Calculated properties

crystal, symmetry, system, theory, remark, result
ZB gallium(III) arsenide, -, "Ga vacancy complexed with S replacing As, charge -1, spin 1/2, about Cs symmetry", r2SCAN on HSE06 geometries, -, net spin on all the As atoms 0.84 electrons; net spin on all the Ga atoms 0.15 electrons; net spin on all the S atoms 0.00 electrons
non-passivated (11-20) surface of 4H-SiC, -, "Si atom (in C2H6ClSi; bonded to 2 C and Cl, and to C of the surface) of reacted SiMe3Cl (split into C2H6ClSi (on C and Si) and CH3 (on Si)), coverage 0.93 per nm²", r2SCAN+rVV10, other products may be lower, bond length Si-C 1.86 Å; bond length Si-Cl 2.20 Å; bond length Si-C (to the surface) 1.86 Å; height above the adsorbate-free surface's top heavy atom 1.8 Å
Si-H bond cleavage in SiH(GeH3)(OH)-H (SiGe cluster model) by aqueous OH⁻, -, "3 further explicit waters, etchant at 1 mol/L, associative path", r2SCAN-D4/SMD//B3LYP-D4, this method missed its lab check, "Gibbs energy of the reactant complex relative to the separated reactants (25 °C) -18.6 kJ/mol; Gibbs energy of the first transition state relative to the separated reactants (Si-O forms, 25 °C) 35.9 kJ/mol; Gibbs energy of the first intermediate relative to the separated reactants (adduct, 25 °C) 2.2 kJ/mol; Gibbs energy of the second transition state relative to the separated reactants (Si-H breaks, 25 °C) 31.0 kJ/mol; Gibbs energy of the second intermediate relative to the separated reactants (with the bond broken and a new group on the center, 25 °C) 4.4 kJ/mol; Gibbs energy of the third transition state relative to the separated reactants (H transfer, 25 °C) 3.5 kJ/mol"
cubic zinc telluride (ZnTe), "F-43m, cubic", "tellurium divacancy, in its lowest form at each charge", HSE06, it may have changed its form; not checked against measurements, change in formation energy at +2% biaxial strain in the (001) plane in the most favourable orientation (charge 0) 4 meV
gas-phase dissociative ionization e⁻ + Zr(OMe)4(NHMe2) → Zr(OMe)4 + HNMe2⁺ + 2 e⁻, -, -, B2GP-PLYP-D3(BJ)//ωB97X-D3(BJ), not checked against measurements, thermochemical threshold energy at 0 K 8.92 eV
amorphous In-Ga-Zn-O (In:Ga:Zn = 1:3:6), -, "Zn atom (neighbours O at 1.95, 1.97, 2.08 and 2.11 Å; nearest metal Zn at 2.77 Å; 2.52 Å from the defect) at an O vacancy holding one H (charge 0; as H on metal; the missing O was bonded to 1 Ga and 3 Zn; nearest metals Zn at 1.5 Å, Ga at 2.0 Å, Zn at 2.5 Å, Ga at 3.1 Å and Zn at 3.1 Å)", LAK on r2SCAN geometries, not checked against measurements; a learned potential made the glass; the isotropic part lacks core polarization; this form is never the stable one in HSE06, isotropic ⁶⁷Zn hyperfine coupling 10.1 MHz; principal ⁶⁷Zn hyperfine value (smallest in size) 8.6 MHz; principal ⁶⁷Zn hyperfine value (middle in size) 9.1 MHz; principal ⁶⁷Zn hyperfine value (largest in size) 12.7 MHz
CH2CH2OH on Ru(0001) with 5.9 preadsorbed CH3 per nm², -, 1.02 nm² cell, optB88-vdW//rev-vdW-DF2, the same calculation in rev-vdW-DF2 missed its lab check on clean surfaces, "formation energy (against CH4(g), H2O(g) and H2(g)) 1.36 eV; change in adsorption energy from the clean surface (positive if weaker) 0.14 eV"
amorphous oxide of Ga and Zn in the atomic ratio 1:1, -, "Ga atom (with a share of the trapped electrons; neighbours O at 1.94, 1.95, 2.03 and 2.05 Å; nearest metal Ga at 2.47 Å; 2.64 Å from the defect) at interstitial H (charge -1; as a hydroxyl; nearest metals Zn at 2.4 Å, Zn at 2.5 Å, Ga at 2.6 Å, Zn at 2.7 Å and Ga at 2.9 Å)", HSE06 ΔSCF on r2SCAN geometries, "not checked against measurements; a learned potential made the glass; metals trap two of the electrons; without the cell's charged background, about 0.2 eV higher per unit of positive charge", core-level Ga 2p binding-energy shift (relative to its element's mean in the defect-free film) -0.49 eV
cubic zinc(II) selenide (ZnSe), "F-43m, cubic", "Zn vacancy at the Se-core 30° Shockley partial, Burgers vector 1/6⟨112⟩, line along ⟨110⟩, glide plane (111), lowest core structure found, one defect per 16.0 Å of line", r2SCAN, not checked against measurements, "transition level above the bulk valence band (0/-2, at the core) 1.36 eV; transition level above the bulk valence band (0/-1, in the bulk) 0.16 eV; transition level above the bulk valence band (-1/-2, in the bulk) 0.46 eV"
α-arsenic selenide, -, "Te replacing Se, on the 4e site with 2 As neighbours at a mean 2.45 Å, in the growth that favours it most, with chemical potentials relative to the elements of -0.01 eV for Te and -0.23 eV for Se", r2SCAN+rVV10 with HSE06 band edges, not checked against measurements, formation energy with Fermi level at valence band top (charge +2) 0.10 eV; formation energy with Fermi level at valence band top (charge 0) 0.03 eV; formation energy with Fermi level in mid gap 0.03 eV
amorphous InGaZnO4, -, "reaction Ga-O + NH3 → Ga-NH2 + H-O of one molecule with one Ga-O bond, at one 2 Å bond picked for a low transition state, with the attacked Ga bonded to 5 O, and the leaving O to 2 Ga and 2 In at angles of 93°, 100° and 121° to the bond, at the transition state", r2SCAN+rVV10, a learned potential made the glass; other bonds change too; the attacked bond doesn't fully break, distance from the attacked Ga to the leaving O 2.33 Å; distance from the attacked Ga to the molecule's N 2.33 Å; distance from the molecule's N to the transferred H 1.66 Å; distance from the leaving O to the transferred H 1.00 Å
one Ni atom adsorbed on the bare (0001) surface of α-Al2O3, -, -, r2SCAN+rVV10, this method missed its lab check on metal adatoms; functionals disagree on its spin, adsorption energy from the free atom (negative if bound) -2.034 eV
rutile TiO2 codoped with 1 Be_Ti and 2 Sb_Ti per 16 f.u., -, "lowest arrangement found, stress-free, space group P1, the ideal rutile cell's axes a ≤ b", LDA, not checked against measurements; the rutile cell is partly reconstructed; the rutile cell can't hold a distortion that may lower it, lattice constant a 4.562 Å; lattice constant b 4.612 Å; lattice constant c 2.930 Å; volume per formula unit 30.82 Å³; largest deviation of a cell angle from 90° 0.1 degrees
"the aqueous oxidation of the Si-Si bond of SiH2-Si on an edge of a ten-atom cage cut from silicon and capped with H, as on a (100) face (a cluster model of silicon) by H2O2 with F⁻", -, "3 further explicit waters, etchant at 1 mol/L, its parts already together, multistep oxidation", PBE0-D3(BJ)/SMD//B3LYP-D4, this method missed its lab check, "Gibbs energy of the reactant complex relative to the separated reactants (25 °C) 21.3 kJ/mol; Gibbs energy of the first transition state relative to the separated reactants (Si-O forms and 2 H transfers, 25 °C) 68.9 kJ/mol; Gibbs energy of the intermediate relative to the separated reactants (adduct, 25 °C) 67.2 kJ/mol; Gibbs energy of the second transition state relative to the separated reactants (Si-O forms, Si-Si breaks, O-O breaks and H transfer, 25 °C) 92.2 kJ/mol; Gibbs energy of the product complex relative to the separated reactants (25 °C) -427.7 kJ/mol"
bare monoclinic-phase HfO2 (-111) substrate, -, "Zr atom (in C6H18N3Zr; bonded to 3 N, and to 3 O of the surface) of the adsorbed product of the step Zr(NMe2)4 → Zr(NMe2)3* + NMe2*, coverage 0.76 per nm²", PBEsol ΔSCF on r2SCAN+rVV10 geometries, "its lab check passed, but had no case like this; its calibration, in a metal, may not carry over; the product may have lower forms; less sure for a transition metal in a compound", "core-level Zr 3d5/2 binding energy (from the vacuum level of the adsorbate-free surface, calibrated to one measured line) 186.00 eV"
O interstitial near the amorphous La2O3/amorphous SiO2 interface, -, "5.3 Å into the amorphous La2O3 from interface 1, bonded to 3 La + 1 O at charge +2, bonded to 4 La at charge -2, Fermi level at the VBM of amorphous La2O3, against O2 molecules", HSE06, one site in one model; includes a wider rearrangement of the stack; not checked against measurements, formation energy (charge -1) 1.88 eV
amorphous hydrogenated silicon carbide (a-SiC:H) containing 42 at.% hydrogen (Si40C44H60 model), -, "reaction Si-H + HBr → Si-Br + H2 of one molecule with one Si-H bond, at one 1.49 Å bond picked for a low transition state, with the attacked Si bonded to 1 H and 3 C, and the leaving H to 1 Si", transition-state theory on r2SCAN+rVV10, not checked against measurements; the glass is a bond-switching model; may be several orders of magnitude too high; no tunnelling or back reaction, "log10 of the rate constant in s⁻¹ (once the molecule is beside the bond, 25 °C) 2.6; log10 of the rate per bond in s⁻¹ (in equilibrium with the gas at 1 bar, 25 °C) -5.1"
beta-silicon nitride, -, "interstitial O atom complexed with Hf replacing Si, net spin 1 μB at charge -1 and 0 μB at charge -2, in a metastable form at charge -1", DD-r2SCAN, "one charge is never the lowest (negative U); from an extrapolated curve; such barriers missed their lab check, and real ones can be far lower", classical capture barrier from the configuration-coordinate curves (hole capture at charge -2) 0.83 eV
rutile SnO2, P42/mnm, "N on O's site next to Sb on Sn's site, charge +1, spin 1/2, about Cs symmetry, nucleus: Sn with 6 O at 2.05 to 2.09 Å, 4.71 Å from the atom with the most spin", PBEsol on HSE06 geometries, -, net spin on the atom (in its Voronoi cell) -0.001 electrons
"GaN (10-10) slab with every top Ga bonded to one NH2 and every top N to one H, after swapping 1.0 NH2/nm² for Cl", -, "reaction NH2(surface) + 1/2 Cl2(g) → Cl(surface) + 1/2 N2(g) + H2(g), 0.99 nm² cell", rev-vdW-DF2//r2SCAN+rVV10, not checked against measurements, mean reaction energy (from zero up to this coverage) -1.11 eV
trigonal yttrium oxyfluoride, -, Cr replacing Y, DD-RSH-CAM, this method missed its lab check on levels, emission width at 300 K (hole capture at charge -1) 0.92 eV
gaseous CHI3, -, name: triiodomethane, G0W0@ωB97X-D3(BJ)//ωB97X-D3(BJ), -, "binding energy of occupied level 1 (counted from the highest, with levels of like energy grouped) 9.3 eV; binding energy of occupied level 2 (counted from the highest, with levels of like energy grouped) 9.7 eV; binding energy of occupied level 3 (counted from the highest, with levels of like energy grouped) 10.1 eV; binding energy of occupied level 4 (counted from the highest, with levels of like energy grouped) 10.5 eV; binding energy of occupied level 5 (counted from the highest, with levels of like energy grouped) 13.4 eV; binding energy of occupied level 6 (counted from the highest, with levels of like energy grouped) 15.0 eV"
gaseous MoOCl(NMe2), -, name: chloro(dimethylamido)oxomolybdenum, binary-encounter-Bethe (BEB) theory on G0W0 levels//ωB97X-D3(BJ), not checked against measurements; a ground state's spin is unsure, peak total electron-impact ionization cross section 18.5 Å²; electron energy at the peak of the ionization cross section 76 eV
reaction WOF4* → WOF3* + F* on Si-terminated tetragonal WSi2(112) precovered with 4.8 CH3 per nm², -, 1.24 nm² cell, rev-vdW-DF2, "this method missed its lab check on clean surfaces' barriers; the layer rearranges into a higher form than its reference, and a lower one may exist", activation barrier from the adsorbed reactant 1.26 eV; energy of the transition state relative to the gas-phase reactant 0.90 eV
cubic copper (Cu), "Fm-3m, cubic", "cleavage along a (111) plane doped with Sn at Cu sites, 6.03 Sn per nm² or 1 per 3 primitive cells of the plane, neutral cell, cut between atomic planes 2.06 Å apart", PBEsol on rescaled r2SCAN geometries, not checked against measurements, "change in the rigid work of separation per Sn atom (from the pure crystal's) -1.19 eV; peak traction (in rigid separation, estimated at r2SCAN's peak opening) 16.1 GPa; relative change in the peak traction (from the pure crystal's, estimated at r2SCAN's peak opening) -32.2 %"
bare Ta(110) slab, -, "surface Ta atom (bonded to 10 Ta, and to F of the adsorbate; 0.1 Å above the adsorbate-free surface's top heavy atom; one of 6 alike) beside reacted WF6 (split into F4W (on Ta) and 2 × F (on Ta)), coverage 0.81 per nm²", r2SCAN ΔSCF on r2SCAN+rVV10 geometries, "its lab check passed, but had no case like this; other products may be lower", "core-level Ta 4f7/2 binding energy (from the Fermi level, calibrated to one measured line) 22.20 eV; core-level Ta 4f7/2 binding-energy shift (relative to the substrate's own line) 0.63 eV; initial-state part of the Ta 4f7/2 shift (relative to the substrate's own line) 0.76 eV; final-state (screening) part of the Ta 4f7/2 shift (relative to the substrate's own line) -0.13 eV"
gas-phase dissociative ionization e⁻ + Cu(nacnac)(SMe2) → Cu(nacnac)⁺ + Me2S + 2 e⁻, -, "nacnac: N,N'-dimethyl-2,4-pentanediiminato", r2SCAN-D4//ωB97X-D3(BJ), not checked against measurements, thermochemical threshold energy at 0 K 7.82 eV
Cl/Al(111) at a coverage of 7.3 atoms/nm², -, "recoil ejection of AlCl from the surface, kick along the outward normal to the group fragment of 1 Al and 1 Cl as a whole with ligands that it shared with its neighbours, which has 8 Al-Al and 1 Cl-Al bonds to the surface and whose Al lies 5.72 Å below the highest atom, 0.83 nm² cell at 0 K, one trajectory after a recoil of 3.503 eV", r2SCAN molecular dynamics, -, magnetic moment within the fragment of 1 Al and 1 Cl's atomic spheres (at 16.35 fs) 0.00 μB; magnetic moment within the fragment of 1 Al and 1 Cl's atomic spheres (at 33.79 fs) 0.00 μB; magnetic moment within the fragment of 1 Al and 1 Cl's atomic spheres (at 52.54 fs) 0.00 μB; magnetic moment within the fragment of 1 Al and 1 Cl's atomic spheres (at 76.33 fs) 0.00 μB; magnetic moment within the fragment of 1 Al and 1 Cl's atomic spheres (at 100.95 fs) 0.00 μB; magnetic moment within the fragment of 1 Al and 1 Cl's atomic spheres (at 132.11 fs) 0.00 μB
elementary step Al(CH3)3* ⟶ Al(CH3)2* + CH3* on RuAl(100) (Al termination) precovered with 11.2 CO/nm², -, 1.07 nm² cell, harmonic transition-state theory on RPBE//rev-vdW-DF2, "the layer rearranges into a higher form than its reference, and a lower one may exist; an adsorbed state may be short-lived; the surface itself rearranges; the path may rise further; only an estimate, as no saddle converged", "log10 of the backward rate constant in s⁻¹ (300 °C, per site at unit coverages) -7.9"
amorphous oxide of Ga and Zn in the atomic ratio 1:2, -, "Ga atom (with a share of the trapped electrons; neighbours O at 1.83, 1.85 and 1.88 Å; nearest metal Zn at 2.70 Å; 1.62 Å from the defect) at an O vacancy (charge 0; the missing O was bonded to 1 Ga and 2 Zn; nearest metals Zn at 1.6 Å, Zn at 1.6 Å, Ga at 1.6 Å, Zn at 3.3 Å and Zn at 3.4 Å)", LAK on r2SCAN geometries, "such values missed their lab check; a learned potential made the glass; the sign means little, as η is near 1", quadrupole coupling C_Q of ⁷¹Ga 5.5 MHz; field-gradient asymmetry η 0.94
ordered Hf0.5Zr0.5O2, "Pc, monoclinic", "La replacing Hf complexed with Al replacing Hf, polar orthorhombic phase, Hf and Zr in alternate (001) planes, charge -1, spin 1/2, about C1 symmetry, nucleus: Al with 6 O at 1.88 to 2.02 Å, part of the defect, 1.88 Å from the atom with the most spin", r2SCAN on HSE06 geometries, this charge is never the stable one, quadrupole coupling eQVzz/h of ²⁷Al -5.20 MHz; net spin on the atom (in its Voronoi cell) -0.010 electrons
"thermal ALD of Rh on Rh(211) from Rh(EtCp)(cod), then H2", -, "doses: 10 Pa for 2 s then 100 Pa for 10 s, with 5 s purges, cod: 1,5-cyclooctadiene", a mean-field microkinetic model on r2SCAN+rVV10//rev-vdW-DF2 (worse than guessing on published processes), "this model missed its lab check; every site acts as a step edge in the model; the precursor already loosens a ligand as it lands; the model has no sink for the precursor's carbon, so any that stays limits growth; the slab's lower magnetic state isn't used; no growth of Rh; that may be false, as this functional puts deposition too far uphill", net Rh growth per cycle (100 °C) 0.00 atoms/nm²; net Rh growth per cycle (200 °C) 0.00 atoms/nm²